Calculated properties

Formula  Case  Functional  Remark  Result
α-cristobalite SiO2(101) surface with 4.9 single silanol groups/nm²  reaction O-Ge(OMe)3* + H2O → O-Ge(OH)(OMe)2* + MeOH (co-reactant's ligand exchange; following O-H* + Ge(OMe)4 → O-Ge(OMe)3* + MeOH; the grafted Ge is bonded to one O of the surface), cell area 1.63 nm²  transition-state theory on RPBE//r2SCAN+rVV10  r2SCAN+rVV10 missed its lab check on barriers; a higher saddle may lie on the way; this method's largest rise lies between other states  log10 of the number of barrier crossings per second per free site from the gas at 1 Torr and 100 °C -5.0; log10 of the number of barrier crossings per second per free site from the gas at 1 Torr and 200 °C -3.5; log10 of the number of barrier crossings per second per free site from the gas at 1 Torr and 300 °C -2.5; log10 of the number of barrier crossings per second per free site from the gas at 1 Torr and 400 °C -1.8; base-10 log of the elementary-step rate constant, in s⁻¹, from the adsorbed initial state at 100 °C 1.7; base-10 log of the elementary-step rate constant, in s⁻¹, from the adsorbed initial state at 200 °C 4.1
clean TiO2(110) surface of rutile  reaction H2 → H* + H* (dissociative adsorption), 1.15 nm² supercell  transition-state theory on ωB97M-V//r2SCAN+rVV10  r2SCAN+rVV10 missed its lab check on barriers; sensitive to the slab's thickness  log10 of the number of barrier crossings per second per free site from the gas at 1 Torr, 100 °C -7.2; log10 of the number of barrier crossings per second per free site from the gas at 1 Torr, 200 °C -5.0; log10 of the number of barrier crossings per second per free site from the gas at 1 Torr, 300 °C -3.5; log10 of the number of barrier crossings per second per free site from the gas at 1 Torr, 400 °C -2.5
Si(100)-(2×1):F with one F on each dimer atom  etch step (*Si)SiF3 + Br(g) → *Si• + SiBrF3(g) (Br• breaking the last Si-Si back bond; once the site has reacted with 2 F2), 1.18 nm² supercell  transition-state theory on HSE06-D3(BJ)//r2SCAN+rVV10 with a ωB97M-V cluster correction  r2SCAN+rVV10 missed its lab check on barriers; a barrierless path may exist; its electronic state is in doubt; semilocal DFT tends to lower or remove radicals' barriers; without the halogen atom's spin-orbit coupling  common logarithm of the reaction frequency per free site in s⁻¹ at 25 °C, gas supplied at 1 Torr -3.8; common logarithm of the reaction frequency per free site in s⁻¹ at 250 °C, gas supplied at 1 Torr -0.4; common logarithm of the reaction frequency per free site in s⁻¹ at 600 °C, gas supplied at 1 Torr 1.4
otherwise H-covered 3C-SiC(001)-2×1  reaction SiCl2(g) + CH3* → CH2(SiHCl2)* (insertion in a surface bond) at a surface Si atom, H* on an Si next to the site, 1.52 nm² cell  transition-state theory on rev-vdW-DF2//r2SCAN+rVV10  not checked against measurements  log10 of the number of barrier crossings per second per free site from the gas at 1 Torr, 1100 °C -3.8; log10 of the number of barrier crossings per second per free site from the gas at 1 Torr, 1350 °C -2.8; log10 of the number of barrier crossings per second per free site from the gas at 1 Torr, 1600 °C -2.1
a-InGaZnO4 slab with a surface OH concentration of 6.9 per nm²  reaction O-InEt2* + H2O → O-InEt(OH)* + C2H6 (co-reactant's ligand exchange; following O-H* + InEt3 → O-InEt2* + C2H6; the grafted In is bonded to two O of the surface), cell area 1.16 nm²  transition-state theory on RPBE//r2SCAN+rVV10  r2SCAN+rVV10 missed its lab check on barriers; one patch of a glass that a learned potential made; other bonds change too; the barrier may be largely the molecule's release from another site  log10 of the number of barrier crossings per second per free site from the gas at 1 Torr and 100 °C -13.0; log10 of the number of barrier crossings per second per free site from the gas at 1 Torr and 200 °C -9.9; log10 of the number of barrier crossings per second per free site from the gas at 1 Torr and 300 °C -7.8; log10 of the number of barrier crossings per second per free site from the gas at 1 Torr and 400 °C -6.3; base-10 log of the elementary-step rate constant, in s⁻¹, from the adsorbed initial state at 100 °C -5.6; base-10 log of the elementary-step rate constant, in s⁻¹, from the adsorbed initial state at 200 °C -1.8
hydroxylated α-Al2O3(0001), with 5.1 terminal OH and 5.1 bridging OH per nm²  reaction O-H* + Si2Cl6 → O-Si(SiCl3)Cl2* + HCl (first ligand exchange; SiCl3 = trichlorosilyl), 1.37 nm² cell  transition-state theory on rev-vdW-DF2//r2SCAN+rVV10  r2SCAN+rVV10 missed its lab check on barriers; a higher saddle may lie on the way  log10 of the number of barrier crossings per second per free site from the gas at 1 Torr and 100 °C 2.5; log10 of the number of barrier crossings per second per free site from the gas at 1 Torr and 200 °C 1.8; log10 of the number of barrier crossings per second per free site from the gas at 1 Torr and 300 °C 1.3; log10 of the number of barrier crossings per second per free site from the gas at 1 Torr and 400 °C 1.0; base-10 log of the elementary-step rate constant, in s⁻¹, from the adsorbed initial state at 100 °C 9.9; base-10 log of the elementary-step rate constant, in s⁻¹, from the adsorbed initial state at 200 °C 10.3
otherwise clean AlN(10-10)  reaction H2(g) + C2H5* → H* + C2H6(g) (exchange with a surface group; the molecule's H atom bonds to the surface group's C atom, and the rest of the molecule stays on the surface) at a surface Al atom, a neighbouring N bears H, 1.23 nm² cell  transition-state theory on ωB97M-V//r2SCAN+rVV10  not checked against measurements  log10 of the number of barrier crossings per second per free site from the gas at 1 Torr, 1100 °C 0.3; log10 of the number of barrier crossings per second per free site from the gas at 1 Torr, 1350 °C 0.8; log10 of the number of barrier crossings per second per free site from the gas at 1 Torr, 1600 °C 1.2
otherwise clean InAs(001)-β2(2×4) surface  reaction AsH3(g) + CH3* → AsH2* + CH4(g) (exchange with a surface group; the molecule's H atom bonds to the surface group's C atom, and the rest of the molecule stays on the surface) at a surface In atom at the trench's edge, H* on an As next to the site, 2.96 nm² cell  transition-state theory on HSE06-D3(BJ)//r2SCAN+rVV10  not checked against measurements  log10 of the number of barrier crossings per second per free site from the gas at 1 Torr, 400 °C -0.7; log10 of the number of barrier crossings per second per free site from the gas at 1 Torr, 550 °C -0.2; log10 of the number of barrier crossings per second per free site from the gas at 1 Torr, 700 °C 0.2; log10[k(400 °C)/s⁻¹], starting from the adsorbed state 4.3; log10[k(550 °C)/s⁻¹], starting from the adsorbed state 5.7; log10[k(700 °C)/s⁻¹], starting from the adsorbed state 6.6
InN(000-1) with adsorbed H  reaction GaCl(g) + H* → GaHCl* (insertion in a surface bond) at a surface N atom, 0.75 ML H coverage, 1.30 nm² surface cell  transition-state theory on r2SCAN+rVV10  not checked against measurements  log10 of the number of barrier crossings per second per free site from the gas at 1 Torr, 700 °C 2.5; log10[k(400 °C)/s⁻¹], starting from the adsorbed state -0.1; log10[k(550 °C)/s⁻¹], starting from the adsorbed state 2.2; log10[k(700 °C)/s⁻¹], starting from the adsorbed state 3.9
H-terminated Ge(111) (one H per surface Ge atom)  etch step (*Ge)GeH(OH)2 + HF(g) → *GeH + GeHF(OH)2(g) (HF breaking the last Ge-Ge back bond), cell area 1.25 nm²  transition-state theory on r2SCAN+rVV10  this method missed its lab check on barriers  decadic logarithm of the barrier-crossing frequency per vacant site in s⁻¹ from the gas at 1 Torr and 25 °C -17.6; decadic logarithm of the barrier-crossing frequency per vacant site in s⁻¹ from the gas at 1 Torr and 250 °C -9.0; decadic logarithm of the barrier-crossing frequency per vacant site in s⁻¹ from the gas at 1 Torr and 600 °C -4.2; log base 10 of the per-second reaction rate constant of the adsorbed species at 25 °C -16.2; log base 10 of the per-second reaction rate constant of the adsorbed species at 250 °C -3.7; log base 10 of the per-second reaction rate constant of the adsorbed species at 600 °C 3.0
β-Si3N4(0001) slab covered with 6.0 F/nm² and 6.0 NH/nm²  etch step (*N)SiF3 + H(g) → *N• + SiHF3(g) (H• breaking the last Si-N back bond, from the Si side; once the site has reacted with 2 HF), cell area 1.50 nm²  transition-state theory on HSE06-D3(BJ)//r2SCAN+rVV10 with a ωB97M-V cluster correction  r2SCAN+rVV10 missed its lab check on barriers; a lower path may exist; semilocal DFT tends to lower or remove radicals' barriers  decadic logarithm of the barrier-crossing frequency per vacant site in s⁻¹ from the gas at 1 Torr and 25 °C -15.0; decadic logarithm of the barrier-crossing frequency per vacant site in s⁻¹ from the gas at 1 Torr and 250 °C -6.6; decadic logarithm of the barrier-crossing frequency per vacant site in s⁻¹ from the gas at 1 Torr and 600 °C -2.1